DFT results

- YZn10Ga2 (Fmmm, No. 69): r2SCAN meta-GGA plasma energy ħω_p 5.47 eV, RMS Fermi velocity 8.34 ×10⁵ m/s, ρ_0 × λ 14.9 ×10⁻¹⁶ Ω m², minimum plasma frequency 4.88 eV, largest principal value of ω_p 6.44 eV, product of resistivity and electron mean free path along the most favourable axis 11.7 ×10⁻¹⁶ Ω m²